Task: estimate the MS-PBEl result for the (11-20) surface plane of GeSi6C [R3m] (9.2 Å thick layer) (remark: doubtful: it includes the strain energy of another functional's geometry).
Answer: γ_surf 1.30 J/m^2

Task: estimate the DFT-HSE06 result for a Hf substitutional on Y in YRhZn4 [F-43m] (sublattice concentration 1/4) (remark: doubtful).
Answer: net μ_spin per cell 0.250 μB and maximum local spin moment 0.052 μB

Task: estimate the optPBE-vdW result for a neutral Cl vacancy in Rb2PdF2Cl2 [Pmm2] (28-atom cell).
Answer: calculated maximum gap around the Fermi energy 1.266 eV and calculated HOMO-LUMO energy gap ΔEHL 0.790 eV

Task: estimate the DFT-r2SCAN result for an Au substitutional on Rh (13-fold site) in YSc2Rh3 [P4/mmm] (sublattice concentration 1/12).
Answer: substitutional energy 0.43 eV